At the DFT (r2SCAN) level, Zn3PI3 (Pm) shows a static ε_r of 9.0. According to DFT (r2SCAN), AcKSe2 (actinium potassium selenide) (R-3m) (constrained to the AcTlSe2 lattice) has a static ε_r of 10.9. According to SOGGA, magnesium hexafluorogermanate (Fm-3m) has a static ε_r of 4.7. According to DFT (r2SCAN), Li2MgGeSe4 (I-4) has a static ε_r of 7.3. According to DFT (r2SCAN), HfTi3Si2C6 (P3m1) (+1.5% biaxial strain in the (0001) plane) (remark: doubtful) has a static ε_r of 21.0. According to r2SCAN+D4, LiLaTe2 (R-3m) has a static ε_r of 21.0. At the DFT-PBEsol level, MgAg2SiTe4 (I-4) (remark: doubtful) shows a static ε_r of 11.6. At the DFT-PBEsol level, ordered AgBS1.5Se0.5 (C2) shows a static ε_r of 10.6. According to DFT-PBEsol, ordered Al0.25In0.75P (P-43m) (under uniaxial strain of -3% in the [111] direction) (remark: doubtful) has a static ε_r of 12.9. At the DFT-PBEsol level, ordered In0.2Ga0.8N (I-4m2) (remark: doubtful) shows a static ε_r of 11.7. According to DFT-PBEsol, Li3TaSSe3 (R3m) has a static ε_r of 4.2. According to DFT (r2SCAN), Cs2Bi2O5 (cesium bismuth oxide) (P1) (-2.25% axial strain along [100] at fixed cross-section) (remark: doubtful: this method may have relaxed the cell to another structure than the given one) has a static ε_r of 9.9.